{"compound": "isolated Zn⁰–Nb⁰ atom pair", "system": "most stable electronic state found", "method": "scalar-relativistic r²SCAN", "energy of the second-lowest electron configuration found relative to the lowest at r = 0.35 Å [eV]": 0.38, "energy of the second-lowest electron configuration found relative to the lowest at r = 0.4 Å [eV]": 0.29, "energy of the second-lowest electron configuration found relative to the lowest at r = 0.45 Å [eV]": 0.40, "energy of the second-lowest electron configuration found relative to the lowest at r = 0.5 Å [eV]": 0.60, "energy of the second-lowest electron configuration found relative to the lowest at r = 0.6 Å [eV]": 0.63, "energy of the second-lowest electron configuration found relative to the lowest at r = 0.7 Å [eV]": 0.26}
{"compound": "isolated Si⁰–Sr⁰ atom pair", "system": "most stable electronic state found", "method": "scalar-relativistic r²SCAN", "energy of the second-lowest electron configuration found relative to the lowest at r = 0.25 Å [eV]": 0.10, "energy of the second-lowest electron configuration found relative to the lowest at r = 0.3 Å [eV]": 0.55, "energy of the second-lowest electron configuration found relative to the lowest at r = 0.5 Å [eV]": 0.77, "energy of the second-lowest electron configuration found relative to the lowest at r = 0.6 Å [eV]": 0.60, "energy of the second-lowest electron configuration found relative to the lowest at r = 0.7 Å [eV]": 0.03, "energy of the second-lowest electron configuration found relative to the lowest at r = 1 Å [eV]": 0.17}
{"compound": "an isolated pair of neutral N and Ca atoms", "system": "lowest electronic state found", "method": "scalar-relativistic r²SCAN", "remark": "the basis may hold a barely bound electron too tightly", "energy of the second-lowest electron configuration found relative to the lowest at r = 0.5 Å [eV]": 0.31}
{"compound": "isolated Sr⁰–Ba⁰ atom pair", "system": "most stable electronic state found", "method": "scalar-relativistic r²SCAN", "energy of the second-lowest electron configuration found relative to the lowest at r = 3.25 Å [eV]": 0.29, "energy of the second-lowest electron configuration found relative to the lowest at r = 3.5 Å [eV]": 0.03, "energy of the second-lowest electron configuration found relative to the lowest at r = 3.75 Å [eV]": 0.28}
{"compound": "an isolated pair of neutral K and Sr atoms", "system": "lowest electronic state found", "method": "scalar-relativistic r²SCAN", "energy of the second-lowest electron configuration found relative to the lowest at r = 2.6 Å [eV]": 0.36, "energy of the second-lowest electron configuration found relative to the lowest at r = 2.8 Å [eV]": 0.27, "energy of the second-lowest electron configuration found relative to the lowest at r = 3 Å [eV]": 0.14, "energy of the second-lowest electron configuration found relative to the lowest at r = 3.25 Å [eV]": 0.06, "energy of the second-lowest electron configuration found relative to the lowest at r = 3.5 Å [eV]": 0.24, "energy of the second-lowest electron configuration found relative to the lowest at r = 3.75 Å [eV]": 0.40}
{"compound": "isolated Ag⁰–Sn⁰ atom pair", "system": "most stable electronic state found", "method": "scalar-relativistic r²SCAN", "energy of the second-lowest electron configuration found relative to the lowest at r = 1.2 Å [eV]": 0.54, "energy of the second-lowest electron configuration found relative to the lowest at r = 1.4 Å [eV]": 0.84, "energy of the second-lowest electron configuration found relative to the lowest at r = 1.5 Å [eV]": 0.41, "energy of the second-lowest electron configuration found relative to the lowest at r = 1.6 Å [eV]": 0.10, "energy of the second-lowest electron configuration found relative to the lowest at r = 1.8 Å [eV]": 0.29, "energy of the second-lowest electron configuration found relative to the lowest at r = 2 Å [eV]": 0.52}
{"compound": "isolated Y⁰–Bi⁰ atom pair", "system": "most stable electronic state found", "method": "scalar-relativistic r²SCAN", "energy of the second-lowest electron configuration found relative to the lowest at r = 0.8 Å [eV]": 0.81, "energy of the second-lowest electron configuration found relative to the lowest at r = 0.9 Å [eV]": 0.79, "energy of the second-lowest electron configuration found relative to the lowest at r = 1 Å [eV]": 0.77, "energy of the second-lowest electron configuration found relative to the lowest at r = 1.1 Å [eV]": 0.75, "energy of the second-lowest electron configuration found relative to the lowest at r = 1.2 Å [eV]": 0.69, "energy of the second-lowest electron configuration found relative to the lowest at r = 1.3 Å [eV]": 0.08}
{"compound": "isolated Ag⁰–Hg⁰ atom pair", "system": "most stable electronic state found", "method": "scalar-relativistic r²SCAN", "energy of the second-lowest electron configuration found relative to the lowest at r = 1.2 Å [eV]": 0.40, "energy of the second-lowest electron configuration found relative to the lowest at r = 1.3 Å [eV]": 0.62, "energy of the second-lowest electron configuration found relative to the lowest at r = 1.4 Å [eV]": 0.09, "energy of the second-lowest electron configuration found relative to the lowest at r = 1.5 Å [eV]": 0.60}
{"compound": "an isolated pair of neutral Rh and Cd atoms", "system": "lowest electronic state found", "method": "scalar-relativistic r²SCAN", "energy of the second-lowest electron configuration found relative to the lowest at r = 0.35 Å [eV]": 0.15, "energy of the second-lowest electron configuration found relative to the lowest at r = 0.4 Å [eV]": 0.36, "energy of the second-lowest electron configuration found relative to the lowest at r = 0.45 Å [eV]": 0.31, "energy of the second-lowest electron configuration found relative to the lowest at r = 0.5 Å [eV]": 0.90, "energy of the second-lowest electron configuration found relative to the lowest at r = 0.9 Å [eV]": 0.82, "energy of the second-lowest electron configuration found relative to the lowest at r = 1 Å [eV]": 0.38}
{"compound": "isolated Zr⁰–Ru⁰ atom pair", "system": "most stable electronic state found", "method": "scalar-relativistic r²SCAN", "energy of the second-lowest electron configuration found relative to the lowest at r = 1.3 Å [eV]": 0.61, "energy of the second-lowest electron configuration found relative to the lowest at r = 1.4 Å [eV]": 0.60, "energy of the second-lowest electron configuration found relative to the lowest at r = 1.5 Å [eV]": 0.65, "energy of the second-lowest electron configuration found relative to the lowest at r = 1.6 Å [eV]": 0.75}
{"compound": "isolated Pd⁰–Re⁰ atom pair", "system": "most stable electronic state found", "method": "scalar-relativistic r²SCAN", "energy of the second-lowest electron configuration found relative to the lowest at r = 1.6 Å [eV]": 0.01, "energy of the second-lowest electron configuration found relative to the lowest at r = 1.8 Å [eV]": 0.74}
{"compound": "isolated Be⁰–Re⁰ atom pair", "system": "most stable electronic state found", "method": "scalar-relativistic r²SCAN", "energy of the second-lowest electron configuration found relative to the lowest at r = 1.1 Å [eV]": 0.77, "energy of the second-lowest electron configuration found relative to the lowest at r = 1.6 Å [eV]": 0.93, "energy of the second-lowest electron configuration found relative to the lowest at r = 1.8 Å [eV]": 0.40, "energy of the second-lowest electron configuration found relative to the lowest at r = 2 Å [eV]": 0.16}
{"compound": "isolated Al⁰–Cd⁰ atom pair", "system": "most stable electronic state found", "method": "scalar-relativistic r²SCAN", "energy of the second-lowest electron configuration found relative to the lowest at r = 0.3 Å [eV]": 0.47, "energy of the second-lowest electron configuration found relative to the lowest at r = 0.35 Å [eV]": 0.78, "energy of the second-lowest electron configuration found relative to the lowest at r = 0.4 Å [eV]": 0.71, "energy of the second-lowest electron configuration found relative to the lowest at r = 0.8 Å [eV]": 0.35, "energy of the second-lowest electron configuration found relative to the lowest at r = 1.2 Å [eV]": 0.74, "energy of the second-lowest electron configuration found relative to the lowest at r = 1.3 Å [eV]": 0.49}
{"compound": "isolated Al⁰–Ni⁰ atom pair", "system": "most stable electronic state found", "method": "scalar-relativistic r²SCAN", "energy of the second-lowest electron configuration found relative to the lowest at r = 1.3 Å [eV]": 0.84, "energy of the second-lowest electron configuration found relative to the lowest at r = 1.8 Å [eV]": 0.68, "energy of the second-lowest electron configuration found relative to the lowest at r = 2 Å [eV]": 0.07}
{"compound": "isolated Ar⁰–La⁰ atom pair", "system": "most stable electronic state found", "method": "scalar-relativistic r²SCAN", "energy of the second-lowest electron configuration found relative to the lowest at r = 0.25 Å [eV]": 0.66, "energy of the second-lowest electron configuration found relative to the lowest at r = 0.3 Å [eV]": 0.75, "energy of the second-lowest electron configuration found relative to the lowest at r = 0.35 Å [eV]": 0.94, "energy of the second-lowest electron configuration found relative to the lowest at r = 0.4 Å [eV]": 0.81, "energy of the second-lowest electron configuration found relative to the lowest at r = 0.5 Å [eV]": 0.36, "energy of the second-lowest electron configuration found relative to the lowest at r = 0.6 Å [eV]": 0.99}
{"compound": "isolated Ru⁰–Re⁰ atom pair", "system": "most stable electronic state found", "method": "scalar-relativistic r²SCAN", "energy of the second-lowest electron configuration found relative to the lowest at r = 0.35 Å [eV]": 0.80, "energy of the second-lowest electron configuration found relative to the lowest at r = 0.4 Å [eV]": 0.08, "energy of the second-lowest electron configuration found relative to the lowest at r = 0.45 Å [eV]": 0.33, "energy of the second-lowest electron configuration found relative to the lowest at r = 0.5 Å [eV]": 0.91, "energy of the second-lowest electron configuration found relative to the lowest at r = 0.6 Å [eV]": 0.17, "energy of the second-lowest electron configuration found relative to the lowest at r = 0.7 Å [eV]": 0.73}
{"compound": "isolated Li⁰–Cs⁰ atom pair", "system": "most stable electronic state found", "method": "scalar-relativistic r²SCAN", "energy of the second-lowest electron configuration found relative to the lowest at r = 2.8 Å [eV]": 0.46, "energy of the second-lowest electron configuration found relative to the lowest at r = 3 Å [eV]": 0.59}
{"compound": "isolated Cs⁰–Pt⁰ atom pair", "system": "most stable electronic state found", "method": "scalar-relativistic r²SCAN", "energy of the second-lowest electron configuration found relative to the lowest at r = 0.4 Å [eV]": 0.38, "energy of the second-lowest electron configuration found relative to the lowest at r = 0.45 Å [eV]": 0.34, "energy of the second-lowest electron configuration found relative to the lowest at r = 0.5 Å [eV]": 0.70, "energy of the second-lowest electron configuration found relative to the lowest at r = 0.6 Å [eV]": 0.02, "energy of the second-lowest electron configuration found relative to the lowest at r = 0.8 Å [eV]": 0.32, "energy of the second-lowest electron configuration found relative to the lowest at r = 0.9 Å [eV]": 0.49}
{"compound": "isolated S⁰–Cd⁰ atom pair", "system": "most stable electronic state found", "method": "scalar-relativistic r²SCAN", "energy of the second-lowest electron configuration found relative to the lowest at r = 0.3 Å [eV]": 0.39, "energy of the second-lowest electron configuration found relative to the lowest at r = 0.4 Å [eV]": 0.58, "energy of the second-lowest electron configuration found relative to the lowest at r = 2 Å [eV]": 0.86, "energy of the second-lowest electron configuration found relative to the lowest at r = 2.2 Å [eV]": 0.33}
{"compound": "isolated O⁰–Ar⁰ atom pair", "system": "most stable electronic state found", "method": "scalar-relativistic r²SCAN", "energy of the second-lowest electron configuration found relative to the lowest at r = 0.1 Å [eV]": 0.14, "energy of the second-lowest electron configuration found relative to the lowest at r = 0.125 Å [eV]": 0.16, "energy of the second-lowest electron configuration found relative to the lowest at r = 0.15 Å [eV]": 0.56, "energy of the second-lowest electron configuration found relative to the lowest at r = 0.2 Å [eV]": 0.11, "energy of the second-lowest electron configuration found relative to the lowest at r = 0.25 Å [eV]": 0.27, "energy of the second-lowest electron configuration found relative to the lowest at r = 0.3 Å [eV]": 0.37}
{"compound": "isolated Ar⁰–V⁰ atom pair", "system": "most stable electronic state found", "method": "scalar-relativistic r²SCAN", "energy of the second-lowest electron configuration found relative to the lowest at r = 0.25 Å [eV]": 0.16, "energy of the second-lowest electron configuration found relative to the lowest at r = 0.3 Å [eV]": 0.28, "energy of the second-lowest electron configuration found relative to the lowest at r = 0.35 Å [eV]": 0.82, "energy of the second-lowest electron configuration found relative to the lowest at r = 0.4 Å [eV]": 0.19, "energy of the second-lowest electron configuration found relative to the lowest at r = 0.7 Å [eV]": 0.74, "energy of the second-lowest electron configuration found relative to the lowest at r = 0.8 Å [eV]": 0.21}
{"compound": "an isolated pair of neutral Sb and Lu atoms", "system": "lowest electronic state found", "method": "scalar-relativistic r²SCAN", "energy of the second-lowest electron configuration found relative to the lowest at r = 1.5 Å [eV]": 0.40, "energy of the second-lowest electron configuration found relative to the lowest at r = 1.6 Å [eV]": 0.81, "energy of the second-lowest electron configuration found relative to the lowest at r = 1.8 Å [eV]": 0.94, "energy of the second-lowest electron configuration found relative to the lowest at r = 2 Å [eV]": 0.95, "energy of the second-lowest electron configuration found relative to the lowest at r = 2.4 Å [eV]": 0.58}
{"compound": "isolated Cl⁰–Zr⁰ atom pair", "system": "most stable electronic state found", "method": "scalar-relativistic r²SCAN", "energy of the second-lowest electron configuration found relative to the lowest at r = 1.6 Å [eV]": 0.25, "energy of the second-lowest electron configuration found relative to the lowest at r = 1.8 Å [eV]": 0.09, "energy of the second-lowest electron configuration found relative to the lowest at r = 2 Å [eV]": 0.11}
{"compound": "isolated Ti⁰–Bi⁰ atom pair", "system": "most stable electronic state found", "method": "scalar-relativistic r²SCAN", "energy of the second-lowest electron configuration found relative to the lowest at r = 0.3 Å [eV]": 0.34, "energy of the second-lowest electron configuration found relative to the lowest at r = 0.6 Å [eV]": 0.90, "energy of the second-lowest electron configuration found relative to the lowest at r = 0.8 Å [eV]": 0.82, "energy of the second-lowest electron configuration found relative to the lowest at r = 0.9 Å [eV]": 0.50, "energy of the second-lowest electron configuration found relative to the lowest at r = 1.1 Å [eV]": 0.90, "energy of the second-lowest electron configuration found relative to the lowest at r = 1.2 Å [eV]": 0.37}
{"compound": "isolated Ne⁰–Zn⁰ atom pair", "system": "most stable electronic state found", "method": "scalar-relativistic r²SCAN", "energy of the second-lowest electron configuration found relative to the lowest at r = 0.5 Å [eV]": 0.78, "energy of the second-lowest electron configuration found relative to the lowest at r = 0.6 Å [eV]": 0.26, "energy of the second-lowest electron configuration found relative to the lowest at r = 0.7 Å [eV]": 0.53, "energy of the second-lowest electron configuration found relative to the lowest at r = 0.8 Å [eV]": 0.42, "energy of the second-lowest electron configuration found relative to the lowest at r = 0.9 Å [eV]": 0.52}
{"compound": "an isolated pair of neutral Mn and Sb atoms", "system": "lowest electronic state found", "method": "scalar-relativistic r²SCAN", "energy of the second-lowest electron configuration found relative to the lowest at r = 1.6 Å [eV]": 0.22, "energy of the second-lowest electron configuration found relative to the lowest at r = 1.8 Å [eV]": 0.27, "energy of the second-lowest electron configuration found relative to the lowest at r = 2 Å [eV]": 0.47, "energy of the second-lowest electron configuration found relative to the lowest at r = 2.2 Å [eV]": 0.54, "energy of the second-lowest electron configuration found relative to the lowest at r = 2.4 Å [eV]": 0.51}
{"compound": "isolated neutral Ag–Ag atom pair", "system": "most stable electronic state found", "method": "scalar-relativistic r²SCAN", "energy of the second-lowest electron configuration found relative to the lowest at r = 0.45 Å [eV]": 0.18, "energy of the second-lowest electron configuration found relative to the lowest at r = 0.9 Å [eV]": 0.27, "energy of the second-lowest electron configuration found relative to the lowest at r = 1 Å [eV]": 0.01, "energy of the second-lowest electron configuration found relative to the lowest at r = 1.1 Å [eV]": 0.05, "energy of the second-lowest electron configuration found relative to the lowest at r = 1.2 Å [eV]": 0.18, "energy of the second-lowest electron configuration found relative to the lowest at r = 1.3 Å [eV]": 0.62}
{"compound": "an isolated pair of neutral Sr and Tl atoms", "system": "lowest electronic state found", "method": "scalar-relativistic r²SCAN", "energy of the second-lowest electron configuration found relative to the lowest at r = 0.35 Å [eV]": 0.36, "energy of the second-lowest electron configuration found relative to the lowest at r = 0.4 Å [eV]": 0.29, "energy of the second-lowest electron configuration found relative to the lowest at r = 0.6 Å [eV]": 0.10, "energy of the second-lowest electron configuration found relative to the lowest at r = 0.7 Å [eV]": 0.08, "energy of the second-lowest electron configuration found relative to the lowest at r = 0.8 Å [eV]": 0.59, "energy of the second-lowest electron configuration found relative to the lowest at r = 0.9 Å [eV]": 0.69}
{"compound": "isolated V⁰–Ge⁰ atom pair", "system": "most stable electronic state found", "method": "scalar-relativistic r²SCAN", "energy of the second-lowest electron configuration found relative to the lowest at r = 0.45 Å [eV]": 0.72, "energy of the second-lowest electron configuration found relative to the lowest at r = 0.5 Å [eV]": 0.75, "energy of the second-lowest electron configuration found relative to the lowest at r = 0.8 Å [eV]": 0.47, "energy of the second-lowest electron configuration found relative to the lowest at r = 1 Å [eV]": 0.29, "energy of the second-lowest electron configuration found relative to the lowest at r = 1.1 Å [eV]": 0.79, "energy of the second-lowest electron configuration found relative to the lowest at r = 1.3 Å [eV]": 0.66}
{"compound": "an isolated pair of neutral Be and Ar atoms", "system": "lowest electronic state found", "method": "scalar-relativistic r²SCAN", "energy of the second-lowest electron configuration found relative to the lowest at r = 0.35 Å [eV]": 0.95, "energy of the second-lowest electron configuration found relative to the lowest at r = 0.5 Å [eV]": 0.88, "energy of the second-lowest electron configuration found relative to the lowest at r = 0.6 Å [eV]": 0.25, "energy of the second-lowest electron configuration found relative to the lowest at r = 0.7 Å [eV]": 0.41, "energy of the second-lowest electron configuration found relative to the lowest at r = 0.8 Å [eV]": 0.75, "energy of the second-lowest electron configuration found relative to the lowest at r = 1.2 Å [eV]": 0.93}
{"compound": "isolated Br⁰–Cs⁰ atom pair", "system": "most stable electronic state found", "method": "scalar-relativistic r²SCAN", "energy of the second-lowest electron configuration found relative to the lowest at r = 1.1 Å [eV]": 0.54, "energy of the second-lowest electron configuration found relative to the lowest at r = 1.2 Å [eV]": 0.02, "energy of the second-lowest electron configuration found relative to the lowest at r = 1.3 Å [eV]": 0.62, "energy of the second-lowest electron configuration found relative to the lowest at r = 1.4 Å [eV]": 0.22, "energy of the second-lowest electron configuration found relative to the lowest at r = 1.5 Å [eV]": 0.35, "energy of the second-lowest electron configuration found relative to the lowest at r = 1.6 Å [eV]": 0.41}
{"compound": "isolated Ni⁰–Os⁰ atom pair", "system": "most stable electronic state found", "method": "scalar-relativistic r²SCAN", "energy of the second-lowest electron configuration found relative to the lowest at r = 1.2 Å [eV]": 0.40, "energy of the second-lowest electron configuration found relative to the lowest at r = 1.3 Å [eV]": 0.38, "energy of the second-lowest electron configuration found relative to the lowest at r = 1.4 Å [eV]": 0.02, "energy of the second-lowest electron configuration found relative to the lowest at r = 1.5 Å [eV]": 0.41, "energy of the second-lowest electron configuration found relative to the lowest at r = 1.6 Å [eV]": 0.60, "energy of the second-lowest electron configuration found relative to the lowest at r = 1.8 Å [eV]": 0.36}